First-principles data

Compound	Symmetry	lab value	Method	Result
AcFeIrO6	#149	-	r2SCAN+U shifted to the HSE06 gap	RI at 589 nm (polarization ⊥ c) 2.96; RI at 589 nm (along c) 3.21
Ba2InAsS5	#36	-	r2SCAN+rVV10 shifted to the HSE06 gap	index of refraction for a-polarized light (589 nm) 3.09; refractive index for 589 nm light polarised parallel to the b-axis 2.60; RI at 589 nm (along c) 2.82
Sr2GeSb2	#14	-	r2SCAN+rVV10 shifted to the HSE06 gap	refractive index (589 nm, nearly ⊥ ab plane) 3.45; refractive index at 589 nm for light polarized at 10° to a 3.69; refractive index for 589 nm light polarised parallel to the b-axis 3.64
CsK3ZnBi2	#194	-	r2SCAN shifted to the HSE06 gap+SOC	RI at 589 nm (polarization ⊥ c) 2.82; RI at 589 nm (along c) 3.55
Na6RhF12	#2	-	r2SCAN shifted to the HSE06 gap	refractive index at 589 nm for light polarized at 40° to a 0.84; refractive index for 589 nm light polarised at an angle of 47° to the b-axis 1.33; index of refraction at 589 nm for light polarized 48° from the c-axis 1.36
Cu(CO)(HSO4)	P21/c	-	r2SCAN+rVV10 shifted to the HSE06 gap	index of refraction at 589 nm for light polarized 30° from the c-axis 1.55; refractive index for 589 nm light polarised parallel to the b-axis 1.65; refractive index at 589 nm for light polarized at 37° to a 1.79
K3ReCl2F6	#12	-	r2SCAN shifted to the HSE06 gap	index of refraction at 589 nm for light polarized 4° from the c-axis 0.77; refractive index for 589 nm light polarised at an angle of 31° to the b-axis 1.54; refractive index at 589 nm for light polarized at 30° to a 1.58
HoCuW2O8	P2/c	-	r2SCAN shifted to the HSE06 gap	refractive index for 589 nm light polarised parallel to the b-axis 2.50; refractive index at 589 nm for light polarized at 34° to a 2.71; index of refraction at 589 nm for light polarized 11° from the c-axis 3.05
Rb3NaS2	Ibam	-	r2SCAN+rVV10 shifted to the HSE06 gap	index of refraction for a-polarized light (589 nm) 1.93; refractive index for 589 nm light polarised parallel to the b-axis 1.92; RI at 589 nm (along c) 1.89
CaLaAlO4	#107	-	r2SCAN shifted to the HSE06 gap	RI at 589 nm (polarization ⊥ c) 1.95; RI at 589 nm (along c) 1.98
pyrolusite (manganese dioxide)	-	refractive index = 2.4 (pyrolusite, at 589 nm)	r2SCAN+U shifted to the HSE06 gap	RI at 589 nm (polarization ⊥ c) 3.19; RI at 589 nm (along c) 3.17
Ba3Bi2O6	I4/mmm	-	r2SCAN shifted to the HSE06 gap	RI at 589 nm (polarization ⊥ c) 2.60; RI at 589 nm (along c) 2.32
MnBC5O5Cl2	#43	-	r2SCAN+U+rVV10 shifted to the HSE06 gap	index of refraction for a-polarized light (589 nm) 1.81; refractive index for 589 nm light polarised parallel to the b-axis 1.90; RI at 589 nm (along c) 1.82
CaMg3GeN4	#8	-	r2SCAN shifted to the HSE06 gap	refractive index at 589 nm for light polarized at 13° to a 2.25; index of refraction at 589 nm for light polarized 55° from the c-axis 2.29; refractive index for 589 nm light polarised parallel to the b-axis 2.30
Na2RuO3	#15	-	r2SCAN shifted to the HSE06 gap	refractive index (589 nm, nearly ⊥ ab plane) 2.16; refractive index at 589 nm for light polarized at 30° to a 2.89; refractive index for 589 nm light polarised at an angle of 31° to the b-axis 4.87
HgAl2Te3Se	#1	-	r2SCAN+rVV10 shifted to the HSE06 gap	refractive index at 589 nm for light polarized at 49° to a 3.13; index of refraction at 589 nm for light polarized 18° from the c-axis 3.15; refractive index at 589 nm for light polarized at 45° to a 3.42
C14H14N6O	#9	-	r2SCAN+rVV10 shifted to the HSE06 gap	index of refraction at 589 nm for light polarized 39° from the c-axis 1.70; refractive index for 589 nm light polarised parallel to the b-axis 1.72; refractive index at 589 nm for light polarized at 31° to a 1.77
K2Ba2O3	C2/m	-	r2SCAN+rVV10 shifted to the HSE06 gap	refractive index for 589 nm light polarised parallel to the b-axis 1.83; refractive index at 589 nm for light polarized at 35° to a 1.84; index of refraction at 589 nm for light polarized 51° from the c-axis 2.05
CsBaUO4	I4mm	-	r2SCAN+U shifted to the HSE06 gap	RI at 589 nm (polarization ⊥ c) 1.93; RI at 589 nm (along c) 2.03
NaHgNpCl6	#149	-	r2SCAN+rVV10 shifted to the HSE06 gap	RI at 589 nm (polarization ⊥ c) 1.70; RI at 589 nm (along c) 1.63
Sr7Br2Cl12	P-6	-	r2SCAN+rVV10 shifted to the HSE06 gap	RI at 589 nm (polarization ⊥ c) 1.82; RI at 589 nm (along c) 1.81
Ca2BiGaO6	#14	-	r2SCAN shifted to the HSE06 gap	refractive index at 589 nm for light polarized at 23° to a 2.25; refractive index for 589 nm light polarised parallel to the b-axis 2.26; index of refraction at 589 nm for light polarized 57° from the c-axis 2.26
GdPuO4	#141	-	r2SCAN shifted to the HSE06 gap	RI at 589 nm (polarization ⊥ c) 2.88; RI at 589 nm (along c) 3.45
NaCuH3	P-1	-	r2SCAN shifted to the HSE06 gap	refractive index for 589 nm light polarised at an angle of 39° to the b-axis 1.86; index of refraction at 589 nm for light polarized 47° from the c-axis 1.92; refractive index at 589 nm for light polarized at 7° to a 2.45
C30H20Cd3N14S12	P-1	-	r2SCAN+rVV10 shifted to the HSE06 gap	index of refraction at 589 nm for light polarized 33° from the c-axis 1.82; refractive index for 589 nm light polarised at an angle of 37° to the b-axis 2.03; refractive index at 589 nm for light polarized at 13° to a 2.10
BiCoO(AsO4)	#2	-	r2SCAN+U shifted to the HSE06 gap	refractive index (589 nm, nearly ⊥ ab plane) 2.07; refractive index for 589 nm light polarised at an angle of 38° to the b-axis 2.10; refractive index at 589 nm for light polarized at 44° to a 2.12
C12H12NO2P	P21	-	r2SCAN+rVV10 shifted to the HSE06 gap	index of refraction at 589 nm for light polarized 19° from the c-axis 1.69; refractive index for 589 nm light polarised parallel to the b-axis 1.82; refractive index at 589 nm for light polarized at 34° to a 1.85
Ti7Cl16	#14	-	r2SCAN+U shifted to the HSE06 gap	RI at 589 nm (along c) 1.13; refractive index for 589 nm light polarised parallel to the b-axis 1.81; n(589 nm) for E ⊥ bc 1.98
PbNi2F9	#5	-	r2SCAN+U shifted to the HSE06 gap	index of refraction at 589 nm for light polarized 3° from the c-axis 1.69; refractive index for 589 nm light polarised parallel to the b-axis 1.82; index of refraction at 589 nm approximately perpendicular to the bc-plane 2.01
GaAlO3	#155	-	r2SCAN shifted to the HSE06 gap	RI at 589 nm (polarization ⊥ c) 1.84; RI at 589 nm (along c) 1.81
C15H18N2O	#1	-	r2SCAN+rVV10 shifted to the HSE06 gap	refractive index at 589 nm for light polarized at 38° to a 1.70; refractive index at 589 nm nearly normal to the ac plane 1.72; index of refraction at 589 nm for light polarized 42° from the c-axis 1.82
RbP4N7	Pnma	-	r2SCAN shifted to the HSE06 gap	index of refraction for a-polarized light (589 nm) 1.97; refractive index for 589 nm light polarised parallel to the b-axis 2.00; RI at 589 nm (along c) 1.96